Computed values

Formula & Symmetry & Case & Functional & Result \\
\hline
CrNb4 & C2/m & - & DFT (PBEsol) & density of states within about 0.2 eV of the Fermi energy 1.208 states/eV per atom \\
Ti3WAl2 & P4/mmm & - & DFT (PBEsol) & density of states within about 0.2 eV of the Fermi energy 0.667 states/eV per atom \\
HfTiRhAu3 & P4mm & - & v2-sregTM & density of states within about 0.2 eV of the Fermi energy 0.719 states/eV per atom \\
AlBiS & Cmc2_1 & - & DFT (PBEsol) & density of states within about 0.2 eV of the Fermi energy 0.129 states/eV per atom \\
TaCo4Al3 & I4/mmm & - & TM & density of states within about 0.2 eV of the Fermi energy 0.298 states/eV per atom; spin polarization near the Fermi level 69.04 %; highest spin moment of any atom 0.643 μB \\
HgSnS & Cmcm & under an applied pressure of 2 GPa & HSE06 hybrid DFT & density of states within about 0.2 eV of the Fermi energy 0.082 states/eV per atom \\
ScLuZr6 & P-6m2 & - & r2SCAN meta-GGA & density of states within about 0.2 eV of the Fermi energy 0.750 states/eV per atom \\
bct indium & - & - & MN15-L & density of states within about 0.2 eV of the Fermi energy 0.445 states/eV per atom; Fermi velocity averaged over the Fermi surface 15.21 10⁵ m/s \\
TiNb3CN3 & P3m1 & [11-20] axis strained uniaxially by -1.2% & MS2 & density of states within about 0.2 eV of the Fermi energy 0.414 states/eV per atom \\
BaAuSn & P6_3/mmc & - & SG4 & density of states within about 0.2 eV of the Fermi energy 1.102 states/eV per atom; E − E(P-6m2) 28.28 meV atom⁻¹ \\
CoNi4Cu3 & P2/m & +2% biaxial strain in the (001) plane, other dimensions held & HSE06 hybrid DFT & density of states within about 0.2 eV of the Fermi energy 0.280 states/eV per atom; spin polarization near the Fermi level -19.59 %; highest spin moment of any atom 2.252 μB \\
Tl4CsH5 & R-3m & - & DFT (PBEsol) & density of states within about 0.2 eV of the Fermi energy 0.139 states/eV per atom \\